Simulation summary

[transition-state theory on rev-vdW-DF2//r2SCAN+rVV10 (no better than guessing on published processes)] bare W(110) versus amorphous Si3N4 with 4.3 NH2 and 4.3 NH per nm², initial uptake of HfI4 after the inhibitor aniline (100 Pa; a layer with a one-molecule gap in each cell wherever it stays), precursor at 10 Pa (remark: this method missed its lab check on sticking probabilities; first steps on ideal surfaces, not a film's selectivity; one patch of a glass that a learned potential made; the slab has a lower form; this approach missed its lab check on selectivity; uptake on Si3N4 may be too high; uptake on W(110) may be too high): log10 of the uptake rate ratio of W(110) to Si3N4 at 150 °C = 0.0, log10 of the uptake rate ratio of W(110) to Si3N4 at 250 °C = 0.0, log10 of the uptake rate ratio of W(110) to Si3N4 at 350 °C = 0.0